Relaxed structures from a DFT study of Ge on Hf's site near the interface of monoclinic HfO2(001) on amorphous SiO2

They can include metastable forms and reference structures, such as a clean host or a free molecule. Learned potentials proposed many of the starting structures, and made any amorphous part.

A periodic cell (GeHf49O178Si39, charge -1, net moment 1 μB), relaxed in r2SCAN:
267
Lattice="11.4649 0 0 0.1224 11.5557 0 0 0 26.6217" pbc="T T T"
O 0.52 4.037 0.025
O 10.491 1.81 0.067
O 1.046 6.657 0.071
O 7.921 8.898 0.126
O 3.485 11.318 0.117
O 2.933 8.659 0.154
O 5.809 4.466 0.311
Ge 4.574 5.792 0.395
O 2.759 2.277 0.467
O 5.605 7.136 0.535
O 0.595 9.226 0.498
O 7.432 0.22 0.59
O 9.607 5.272 0.559
Hf 5.657 11.362 0.672
Hf 10.04 8.993 0.948
Hf 0.753 2.22 1.22
Hf 7.747 4.509 1.317
Hf 9.098 0.764 1.366
Hf 4.634 3.048 1.466
Hf 0.182 5.609 1.542
O 3.635 4.942 1.644
Hf 2.404 10.01 1.559
O 8.195 2.634 1.703
Hf 6.839 8.054 1.713
O 1.176 0.316 1.762
O 5.829 9.759 1.905
O 10.619 7.338 1.997
O 5.429 1.379 2.374
O 7.701 6.212 2.447
O 10.096 10.694 2.382
O 0.919 3.768 2.52
O 10.775 1.766 2.717
O 3.204 8.488 2.75
O 8.612 8.669 2.729
O 6.077 3.973 2.762
O 3.831 10.986 2.797
O 1.563 6.252 2.919
O 3.445 2.839 3.177
O 10.295 5.1 3.221
O 8.117 0.569 3.263
O 1.115 9.722 3.25
O 5.83 7.563 3.452
Hf 7.165 2.352 3.64
Hf 0.322 11.551 3.62
Hf 2.579 4.674 3.701
Hf 9.503 6.957 3.704
Hf 4.776 9.342 3.753
Hf 3.957 1.038 4.032
Hf 10.86 3.369 4.134
Hf 6.314 5.658 4.138
Hf 1.771 7.953 4.13
Hf 8.652 10.322 4.083
O 1.918 0.776 4.421
O 8.88 2.996 4.526
O 4.307 5.368 4.479
O 6.651 10.025 4.465
O 11.199 7.563 4.583
O 5.859 1.346 5.022
O 10.526 10.568 5.047
O 1.312 3.665 5.091
O 8.222 5.926 5.11
O 3.665 8.238 5.239
O 11.151 1.484 5.343
O 6.611 3.797 5.357
O 2.072 6.088 5.445
O 8.932 8.396 5.386
O 4.356 10.741 5.36
O 3.582 2.075 5.892
O 1.355 9.007 5.921
O 8.271 11.326 5.923
O 10.501 4.398 5.958
O 5.963 6.593 6.026
Hf 1.584 1.737 6.275
Hf 8.488 4.063 6.328
Hf 10.84 8.631 6.333
Hf 6.28 10.964 6.276
Hf 3.939 6.364 6.376
Hf 9.903 0.429 6.691
Hf 5.32 2.749 6.688
Hf 0.774 5.074 6.783
Hf 7.697 7.348 6.768
Hf 3.105 9.651 6.759
O 8.979 2.25 7.143
O 4.381 4.535 7.149
O 6.711 9.127 7.107
O 2.146 11.46 7.059
O 11.322 6.87 7.247
O 10.877 10.292 7.646
O 6.21 1.056 7.652
O 1.648 3.361 7.71
O 8.578 5.66 7.769
O 4.003 7.952 7.805
O 4.782 10.521 7.941
O 0.097 1.297 7.956
O 7.015 3.634 7.982
O 9.35 8.2 8.041
O 2.449 5.917 8.056
O 8.817 0.085 8.518
O 4.27 2.422 8.528
O 1.996 9.297 8.518
O 11.149 4.712 8.629
O 6.658 7.029 8.682
Hf 7.91 1.878 8.89
Hf 5.67 8.808 8.941
Hf 1.084 11.118 8.873
Hf 3.326 4.205 8.965
Hf 10.234 6.523 9.064
Hf 4.706 0.599 9.274
Hf 9.381 9.842 9.345
Hf 0.161 2.898 9.364
Hf 7.103 5.205 9.418
Hf 2.5 7.552 9.457
O 2.71 0.24 9.68
O 7.399 9.527 9.736
O 9.637 2.437 9.876
O 5.098 4.887 9.867
O 0.531 7.103 9.931
O 11.258 10.123 10.208
O 6.59 0.834 10.25
O 2.023 3.171 10.303
O 8.959 5.383 10.407
O 4.433 7.729 10.414
O 0.462 0.99 10.549
O 7.329 3.292 10.529
O 5.14 10.227 10.52
O 2.831 5.596 10.645
O 9.691 7.913 10.742
O 4.319 1.621 11.071
O 2.112 8.848 11.118
O 8.968 10.96 11.139
O 11.255 3.873 11.264
Hf 2.318 1.201 11.524
O 6.718 6.118 11.533
Hf 9.215 3.631 11.582
Hf 4.715 5.919 11.629
Hf 7.064 10.452 11.601
Hf 0.118 8.254 11.711
Hf 6.134 2.191 11.785
Hf 10.752 11.534 11.829
Hf 3.855 9.464 11.904
Hf 1.559 4.585 12.027
Hf 8.423 7.025 12.367
O 7.542 8.758 12.386
O 3.038 11.149 12.375
O 5.011 3.843 12.499
O 1.468 6.883 12.578
O 11.005 9.838 12.722
O 9.643 1.65 12.805
O 2.537 2.882 12.845
O 7.208 0.666 12.882
O 7.61 3.073 13.045
O 4.01 7.724 13.026
O 9.365 4.928 13.1
O 5.469 10.49 13.095
O 0.694 0.655 13.153
O 10.494 7.069 13.181
O 3.295 5.393 13.279
Si 3.995 3.083 13.541
O 4.773 1.578 13.615
Si 8.25 1.705 13.643
Si 2.721 6.884 13.596
O 0.493 4.781 13.667
Si 10.601 5.58 13.941
Si 5.032 0.03 14.242
O 1.601 9.815 14.272
O 8.091 6.923 14.362
Si 0.834 11.284 14.465
O 3.867 3.493 15.057
O 2.299 7.392 15.083
O 3.939 11 15.096
O 10.797 11.028 15.079
O 8.197 1.68 15.271
O 6.138 0.235 15.395
O 10.418 5.384 15.547
Si 1.601 8.785 15.538
O 8.948 9.13 15.564
O 1.536 0.412 15.71
Si 8.232 7.667 15.763
O 11.512 8.623 15.936
Si 10.351 9.77 16.012
Si 6.888 1.381 16.231
Si 2.903 11.109 16.312
O 5.989 2.733 16.433
O 6.766 7.848 16.402
Si 4.593 3.576 16.481
O 2.421 9.592 16.698
O 4.765 5.158 16.754
O 9.038 6.909 16.985
Si 10.262 5.861 17.08
O 3.525 2.971 17.524
O 10.261 10.297 17.523
O 3.422 0.314 17.575
O 0.16 6.579 17.583
O 4.573 7.713 17.649
O 7.214 0.781 17.699
Si 6.087 8.316 17.772
Si 4.204 6.148 17.912
O 6.325 9.903 17.862
O 2.627 5.991 18.122
O 10.024 4.694 18.229
Si 3.083 1.686 18.379
O 1.508 1.697 18.711
Si 7.042 11.081 18.712
Si 1.213 6.377 18.782
Si 10.079 10.571 19.091
O 4.992 5.652 19.234
O 6.666 7.692 19.169
O 8.476 10.679 19.372
O 10.746 0.37 19.464
O 1.356 7.727 19.637
O 3.99 1.734 19.699
Si 10.721 4.387 19.696
O 0.667 5.186 19.73
Si 0.393 1.465 19.869
O 5.957 11.384 19.869
O 11.028 2.837 19.998
Si 6.155 6.427 20.036
O 10.762 9.378 19.956
O 7.394 5.445 20.305
Si 0.752 8.917 20.526
O 1.83 10.139 20.464
Si 4.832 0.787 20.692
O 9.804 4.874 20.941
O 1.194 1.007 21.224
O 5.851 1.718 21.516
O 5.469 6.828 21.46
Si 8.33 5.02 21.556
Si 2.209 11.238 21.611
O 3.816 11.552 21.564
O 5.235 4.204 21.975
O 7.759 3.595 22.145
O 0.611 8.461 22.074
Si 6.257 3.007 22.378
Si 5.025 5.711 22.544
O 8.258 6.201 22.681
O 3.513 5.833 23.047
O 1.749 10.596 23.042
Si 0.814 9.29 23.46
O 6.073 2.488 23.908
O 5.959 5.858 23.856
Si 7.373 6.612 24
O 10.829 9.761 23.979
O 10.15 0.661 24.288
O 1.625 4.775 24.32
O 7.108 8.172 24.258
O 11.289 2.942 24.38
Si 3.162 5.135 24.471
O 8.309 10.385 24.475
O 3.583 1.346 24.611
O 1.436 8.367 24.616
O 4.055 3.823 24.789
O 10.601 5.422 24.753
Si 9.838 10.729 24.791
Si 4.81 2.402 24.899
Si 0.284 4.344 25.059
Si 11.107 1.572 25.177
O 8.087 5.982 25.302
Si 7.278 9.425 25.298
O 1.132 0.99 25.619
O 3.532 6.13 25.674
O 5.935 10.219 25.666
Si 9.622 6.17 25.801
Si 2.744 1.035 25.973
O 10.022 7.695 25.991
Si 1.519 8.134 26.24
O 5.282 1.913 26.387
O 9.996 10.758 26.406

A periodic cell (GeHf49O178Si39), relaxed in r2SCAN:
267
Lattice="11.4649 0 0 0.1224 11.5557 0 0 0 26.6217" pbc="T T T"
O 0.944 6.602 0.012
O 3.384 11.251 0.022
O 10.446 1.77 0.09
O 7.837 8.825 0.07
O 3 8.229 0.242
O 6.138 4.196 0.285
O 2.763 2.27 0.505
O 9.612 5.277 0.499
O 7.413 0.267 0.611
O 5.461 7.063 0.721
O 0.662 9.357 0.684
Hf 5.655 11.398 0.664
Hf 10.23 8.985 0.942
Hf 0.748 2.208 1.196
Hf 7.759 4.491 1.234
Ge 3.853 6.977 1.319
Hf 9.099 0.743 1.399
Hf 4.712 3.253 1.356
Hf 0.122 5.559 1.535
Hf 2.314 10.029 1.472
O 3.616 5.246 1.71
Hf 6.901 8.027 1.669
O 1.202 0.299 1.77
O 8.289 2.678 1.8
O 5.856 9.732 1.872
O 10.619 7.297 2.011
O 5.428 1.508 2.314
O 10.143 10.688 2.428
O 0.917 3.767 2.5
O 7.739 6.163 2.451
O 3.367 8.203 2.604
O 10.806 1.739 2.729
O 8.626 8.659 2.748
O 6.269 4.037 2.806
O 3.869 10.961 2.761
O 1.526 6.272 2.895
O 3.532 2.972 3.143
O 10.275 5.075 3.204
O 8.104 0.541 3.27
O 1.363 9.746 3.332
O 5.878 7.585 3.472
Hf 0.348 11.554 3.646
Hf 7.139 2.302 3.666
Hf 2.556 4.687 3.715
Hf 9.485 6.95 3.707
Hf 4.856 9.39 3.756
Hf 3.953 1.101 3.959
Hf 10.84 3.354 4.133
Hf 8.687 10.294 4.095
Hf 6.298 5.707 4.163
Hf 1.736 7.918 4.179
O 1.937 0.852 4.366
O 8.841 3.02 4.509
O 4.294 5.419 4.473
O 6.658 10.027 4.457
O 11.2 7.573 4.583
O 5.843 1.327 4.991
O 1.288 3.671 5.082
O 8.204 5.931 5.113
O 10.562 10.549 5.053
O 3.643 8.283 5.169
O 11.155 1.468 5.331
O 4.37 10.762 5.342
O 6.59 3.792 5.375
O 2.057 6.095 5.443
O 8.934 8.395 5.392
O 3.584 2.098 5.847
O 8.281 11.315 5.918
O 10.483 4.39 5.95
O 5.949 6.609 6.048
O 1.348 8.95 5.966
Hf 1.593 1.754 6.269
Hf 8.465 4.064 6.343
Hf 6.276 10.977 6.287
Hf 3.928 6.373 6.389
Hf 10.826 8.629 6.365
Hf 9.902 0.429 6.707
Hf 5.303 2.763 6.693
Hf 3.107 9.67 6.74
Hf 0.749 5.069 6.795
Hf 7.691 7.356 6.79
O 2.126 11.462 7.016
O 8.97 2.249 7.132
O 4.368 4.55 7.142
O 6.708 9.139 7.102
O 11.299 6.859 7.245
O 6.203 1.067 7.636
O 1.644 3.363 7.697
O 10.872 10.289 7.654
O 8.569 5.662 7.772
O 4.001 7.968 7.773
O 0.094 1.302 7.949
O 4.776 10.533 7.929
O 7.009 3.637 7.991
O 9.344 8.203 8.047
O 2.44 5.926 8.054
O 8.815 0.091 8.519
O 4.256 2.433 8.514
O 2.017 9.321 8.52
O 11.143 4.712 8.627
O 6.656 7.042 8.688
Hf 7.907 1.886 8.9
Hf 5.662 8.82 8.944
Hf 1.081 11.125 8.875
Hf 3.318 4.219 8.976
Hf 10.223 6.524 9.081
Hf 4.699 0.611 9.275
Hf 0.155 2.898 9.372
Hf 7.095 5.213 9.437
Hf 9.377 9.847 9.363
Hf 2.492 7.567 9.459
O 2.701 0.267 9.657
O 7.39 9.54 9.731
O 9.631 2.445 9.871
O 5.09 4.891 9.866
O 0.526 7.109 9.927
O 6.585 0.847 10.243
O 11.26 10.137 10.208
O 2.018 3.183 10.295
O 8.959 5.389 10.412
O 4.427 7.741 10.397
O 0.456 0.998 10.548
O 7.328 3.301 10.535
O 5.131 10.24 10.513
O 2.829 5.607 10.649
O 9.687 7.923 10.741
O 4.313 1.635 11.059
O 2.108 8.843 11.12
O 8.966 10.962 11.143
O 11.25 3.874 11.264
Hf 2.312 1.213 11.523
O 6.711 6.12 11.529
Hf 9.211 3.631 11.596
Hf 4.706 5.921 11.642
Hf 7.057 10.459 11.606
Hf 0.116 8.252 11.723
Hf 6.127 2.198 11.791
Hf 10.753 11.537 11.839
Hf 3.855 9.466 11.904
Hf 1.55 4.595 12.038
O 3.028 11.149 12.347
Hf 8.416 7.031 12.379
O 7.527 8.761 12.379
O 5.005 3.853 12.502
O 1.466 6.88 12.587
O 11 9.836 12.72
O 9.637 1.657 12.799
O 2.532 2.889 12.838
O 7.205 0.669 12.877
O 7.603 3.074 13.049
O 4.013 7.71 13.009
O 9.356 4.93 13.106
O 5.457 10.498 13.092
O 0.696 0.662 13.152
O 10.49 7.066 13.176
O 3.289 5.389 13.292
Si 3.987 3.09 13.545
O 4.772 1.584 13.597
Si 8.246 1.706 13.647
Si 2.721 6.885 13.605
O 0.48 4.778 13.669
Si 10.591 5.581 13.952
Si 5.029 0.042 14.243
O 1.605 9.834 14.273
O 8.102 6.936 14.366
Si 0.838 11.301 14.475
O 3.844 3.463 15.067
O 2.311 7.413 15.084
O 3.927 11.027 15.091
O 10.796 11.039 15.07
O 8.201 1.679 15.271
O 6.136 0.249 15.39
Si 1.608 8.805 15.543
O 10.417 5.39 15.557
O 8.951 9.141 15.571
O 1.531 0.431 15.721
Si 8.241 7.676 15.773
O 11.518 8.637 15.935
Si 10.356 9.784 16.014
Si 6.887 1.392 16.232
Si 2.905 11.134 16.322
O 5.996 2.751 16.419
O 6.77 7.836 16.403
Si 4.595 3.587 16.478
O 4.746 5.178 16.705
O 2.427 9.613 16.702
O 9.053 6.924 16.993
Si 10.272 5.87 17.093
O 10.277 10.319 17.522
O 3.435 0.338 17.578
O 3.557 2.994 17.555
O 0.176 6.584 17.584
O 7.205 0.791 17.7
O 4.581 7.72 17.654
Si 6.1 8.313 17.775
Si 4.214 6.152 17.893
O 6.357 9.898 17.85
O 2.64 5.999 18.137
O 10.03 4.712 18.249
Si 3.114 1.703 18.403
O 1.541 1.72 18.74
Si 7.054 11.081 18.706
Si 1.225 6.387 18.789
Si 10.094 10.594 19.089
O 5.033 5.62 19.182
O 6.676 7.686 19.172
O 8.493 10.703 19.37
O 10.772 0.386 19.467
O 1.364 7.742 19.641
O 4.031 1.735 19.718
Si 10.73 4.402 19.715
O 0.673 5.207 19.748
Si 0.412 1.483 19.883
O 5.96 11.355 19.863
O 11.044 2.853 20.013
Si 6.166 6.405 20.016
O 10.77 9.396 19.957
O 7.407 5.433 20.314
Si 0.757 8.933 20.523
O 1.839 10.151 20.477
Si 4.86 0.765 20.701
O 9.815 4.882 20.968
O 1.206 1.019 21.244
O 5.435 6.782 21.427
O 5.906 1.647 21.552
Si 8.333 5.007 21.57
Si 2.224 11.252 21.616
O 3.832 11.548 21.576
O 5.268 4.143 21.886
O 0.609 8.482 22.078
O 7.781 3.572 22.162
Si 6.28 2.974 22.366
Si 5.003 5.629 22.476
O 8.225 6.18 22.706
O 3.464 5.631 22.915
O 1.771 10.611 23.058
Si 0.872 9.288 23.461
O 5.896 5.801 23.817
O 6.014 2.545 23.914
Si 7.294 6.578 23.997
O 10.924 9.69 24.11
O 1.577 4.534 24.231
O 6.979 8.135 24.243
O 10.141 0.576 24.296
O 11.07 2.922 24.384
Si 3.074 5.07 24.384
O 8.334 10.273 24.441
O 1.631 8.347 24.538
O 3.505 1.449 24.58
O 10.616 5.462 24.711
Si 9.842 10.649 24.817
Si 4.763 2.464 24.909
O 4.055 3.928 24.983
Si 0.208 4.286 25.015
Si 11.03 1.547 25.186
O 8.061 5.995 25.309
Si 7.231 9.392 25.263
O 3.144 6.321 25.38
O 1.094 1.078 25.645
O 5.933 10.271 25.646
Si 9.62 6.205 25.753
Si 2.022 7.434 25.799
Si 2.724 1.069 25.96
O 10.013 7.723 25.984
O 5.182 1.866 26.372
O 9.935 10.734 26.437
O 0.474 3.993 26.61

A periodic cell (GeHf49O178Si39, charge +2), relaxed in r2SCAN:
267
Lattice="11.4649 0 0 0.1224 11.5557 0 0 0 26.6217" pbc="T T T"
O 3.397 11.197 0.016
O 10.495 1.803 0.092
O 0.512 3.999 0.06
O 1.034 6.538 0.056
O 8.06 8.764 0.086
O 6.189 4.09 0.277
O 2.791 2.197 0.534
O 9.643 5.341 0.504
O 5.75 6.835 0.548
O 0.694 9.15 0.482
O 7.475 0.194 0.644
Ge 4.08 6.41 0.609
Hf 5.696 11.374 0.678
O 3.282 8.035 1.084
Hf 9.973 9.089 1.091
Hf 0.782 2.214 1.218
Hf 7.762 4.495 1.248
Hf 9.124 0.815 1.419
Hf 4.757 3.134 1.366
Hf 2.322 10.121 1.539
O 3.722 5.013 1.598
Hf 0.151 5.543 1.599
Hf 6.859 7.973 1.685
O 1.157 0.256 1.757
O 8.331 2.695 1.799
O 5.854 9.687 1.864
O 10.604 7.36 1.964
O 5.473 1.423 2.349
O 10.139 10.676 2.407
O 0.928 3.745 2.54
O 7.759 6.164 2.484
O 3.271 8.344 2.511
O 10.824 1.724 2.74
O 8.589 8.679 2.728
O 3.84 10.948 2.74
O 6.3 4.009 2.803
O 1.594 6.235 2.881
O 3.556 2.916 3.159
O 10.296 5.096 3.212
O 8.159 0.566 3.292
O 1.246 9.722 3.271
O 5.826 7.555 3.403
Hf 0.214 0.014 3.701
Hf 7.153 2.303 3.714
Hf 2.577 4.641 3.741
Hf 9.467 6.943 3.722
Hf 4.881 9.392 3.75
Hf 3.966 1.086 4.011
Hf 8.663 10.314 4.148
Hf 10.85 3.353 4.173
Hf 6.299 5.68 4.18
Hf 1.678 7.89 4.168
O 1.94 0.816 4.369
O 8.856 3.032 4.512
O 4.304 5.38 4.46
O 6.653 10.024 4.455
O 11.183 7.537 4.583
O 5.859 1.331 5.018
O 3.603 8.293 5.042
O 1.313 3.662 5.097
O 8.211 5.935 5.116
O 10.55 10.564 5.054
O 11.163 1.478 5.34
O 4.378 10.759 5.325
O 6.601 3.797 5.378
O 2.059 6.094 5.432
O 8.931 8.401 5.368
O 3.589 2.08 5.858
O 1.33 8.948 5.933
O 8.269 11.31 5.931
O 10.494 4.387 5.955
O 5.938 6.631 6.006
Hf 1.594 1.751 6.307
Hf 6.259 10.978 6.327
Hf 8.473 4.064 6.375
Hf 3.922 6.357 6.385
Hf 10.813 8.62 6.387
Hf 9.899 0.432 6.747
Hf 5.311 2.765 6.728
Hf 3.087 9.664 6.722
Hf 0.758 5.072 6.827
Hf 7.682 7.355 6.808
O 2.126 11.452 7.01
O 8.969 2.247 7.136
O 4.374 4.554 7.138
O 6.706 9.139 7.09
O 11.306 6.863 7.247
O 6.2 1.056 7.649
O 1.645 3.351 7.706
O 3.997 7.972 7.707
O 10.868 10.276 7.651
O 8.566 5.657 7.77
O 4.763 10.529 7.916
O 0.096 1.288 7.951
O 7.005 3.628 7.995
O 2.442 5.917 8.046
O 9.333 8.196 8.031
O 8.816 0.088 8.523
O 4.256 2.434 8.518
O 2.013 9.31 8.494
O 11.146 4.71 8.627
O 6.64 7.034 8.662
Hf 7.902 1.883 8.928
Hf 5.648 8.818 8.947
Hf 1.082 11.114 8.895
Hf 3.317 4.218 9
Hf 10.215 6.52 9.1
Hf 4.686 0.606 9.298
Hf 0.15 2.893 9.398
Hf 9.369 9.833 9.384
Hf 7.087 5.214 9.463
Hf 2.478 7.565 9.467
O 2.693 0.267 9.657
O 7.375 9.536 9.719
O 9.628 2.44 9.87
O 5.085 4.882 9.866
O 0.521 7.097 9.929
O 11.259 10.137 10.205
O 6.581 0.848 10.25
O 2.02 3.183 10.303
O 8.961 5.383 10.406
O 4.419 7.741 10.364
O 7.326 3.299 10.543
O 5.121 10.242 10.505
O 0.451 0.997 10.552
O 2.827 5.61 10.648
O 9.682 7.932 10.719
O 4.305 1.63 11.065
O 2.104 8.839 11.106
O 8.96 10.955 11.138
O 11.247 3.862 11.267
Hf 2.301 1.218 11.547
O 6.705 6.116 11.507
Hf 9.207 3.619 11.616
Hf 7.048 10.463 11.612
Hf 4.697 5.911 11.654
Hf 0.109 8.248 11.73
Hf 6.12 2.195 11.812
Hf 3.853 9.467 11.906
Hf 10.747 11.538 11.851
Hf 1.548 4.595 12.057
O 3.017 11.141 12.335
Hf 8.4 7.03 12.397
O 7.511 8.758 12.365
O 5 3.858 12.499
O 1.461 6.879 12.587
O 10.988 9.829 12.712
O 9.631 1.66 12.795
O 7.207 0.665 12.878
O 2.535 2.891 12.856
O 4.013 7.693 12.983
O 0.699 0.661 13.149
O 7.6 3.068 13.059
O 9.342 4.936 13.1
O 5.448 10.508 13.083
O 10.474 7.067 13.163
O 3.279 5.386 13.29
O 4.774 1.592 13.605
Si 3.991 3.101 13.565
Si 2.718 6.885 13.606
Si 8.245 1.7 13.66
O 0.463 4.779 13.665
Si 10.577 5.586 13.952
Si 5.031 0.042 14.253
O 1.604 9.834 14.263
O 8.07 6.933 14.361
Si 0.841 11.303 14.481
O 3.882 3.508 15.077
O 2.316 7.418 15.078
O 3.922 11.024 15.083
O 10.792 11.038 15.05
O 8.208 1.665 15.278
O 6.145 0.236 15.391
O 10.4 5.403 15.547
Si 1.605 8.807 15.538
O 8.95 9.128 15.538
O 1.534 0.43 15.722
Si 8.217 7.68 15.771
O 11.513 8.635 15.917
Si 10.348 9.779 15.992
Si 6.897 1.374 16.246
Si 2.907 11.128 16.323
O 6.005 2.728 16.433
O 6.749 7.87 16.391
Si 4.617 3.581 16.504
O 2.422 9.61 16.698
O 4.807 5.158 16.781
O 9.016 6.913 16.986
Si 10.244 5.869 17.087
O 3.549 2.977 17.545
O 10.255 10.318 17.495
O 3.446 0.324 17.576
O 0.136 6.597 17.586
O 7.22 0.77 17.709
O 4.563 7.714 17.65
Si 6.074 8.32 17.772
Si 4.196 6.151 17.915
O 6.313 9.905 17.874
O 2.613 5.976 18.064
O 10.018 4.685 18.215
Si 3.107 1.689 18.395
O 1.533 1.686 18.725
Si 7.051 11.069 18.721
Si 1.216 6.361 18.756
Si 10.085 10.565 19.067
O 6.663 7.681 19.161
O 4.938 5.678 19.275
O 8.488 10.66 19.37
O 10.764 0.349 19.466
O 1.392 7.699 19.63
O 4.012 1.726 19.718
Si 10.731 4.367 19.669
O 0.675 5.167 19.706
Si 0.402 1.452 19.864
O 10.78 9.354 19.906
O 5.985 11.375 19.896
O 11.033 2.82 19.99
Si 6.145 6.427 20.032
O 7.372 5.422 20.296
Si 0.764 8.9 20.476
O 1.846 10.119 20.463
Si 4.849 0.77 20.703
O 9.811 4.854 20.918
O 1.194 0.988 21.233
Si 8.339 5.001 21.517
O 5.509 6.825 21.491
O 5.855 1.688 21.568
Si 2.224 11.23 21.592
O 3.827 11.535 21.579
O 5.23 4.186 21.985
O 0.588 8.454 22.04
O 7.762 3.599 22.161
Si 6.264 3 22.377
Si 5.069 5.694 22.551
O 8.311 6.199 22.648
O 1.764 10.578 23.045
O 3.575 5.806 23.114
Si 0.794 9.303 23.389
O 6.051 2.534 23.933
O 6.031 5.823 23.862
Si 7.414 6.629 23.929
O 10.817 9.768 23.962
O 7.119 8.188 24.206
O 10.14 0.671 24.32
O 11.296 2.942 24.395
O 1.742 4.699 24.42
O 8.315 10.402 24.525
O 3.524 1.455 24.591
Si 3.249 5.189 24.567
O 1.333 8.343 24.614
O 10.723 5.434 24.714
Si 9.851 10.735 24.798
Si 4.805 2.445 24.921
O 4.138 3.921 25.084
Si 0.36 4.309 25.072
Si 11.106 1.578 25.192
O 8.213 6.151 25.27
Si 7.323 9.377 25.289
O 3.484 6.382 25.625
O 1.124 1.012 25.667
Si 9.74 6.181 25.731
O 5.985 10.124 25.761
O 10.398 7.721 25.891
Si 2.752 1.028 25.954
Si 0.64 7.925 26.009
O 5.218 1.773 26.37
O 10.053 10.708 26.42
